Calculated properties

[the Bethe-Salpeter equation (on r2SCAN's bands)] KCeNiAcO6 in F-43m: S1 exciton binding energy (BSE) = 0.492 eV, energy offset ΔE of the lowest optically bright exciton from the lowest singlet state = 377 meV, exciton singlet–triplet splitting = 460.7 meV
[the Bethe-Salpeter equation (on r2SCAN's bands)] anti-PbCl2-type Rb2S: S1 exciton binding energy (BSE) = 0.431 eV, energy offset ΔE of the lowest optically bright exciton from the lowest singlet state = 123 meV, E(first non-dark singlet) − E(S1) = 123 meV, total oscillator strength f_tot of the first bright exciton = 0.62 per nm³, first bright exciton's oscillator strength in its most strongly absorbed polarisation = 1.9 per nm³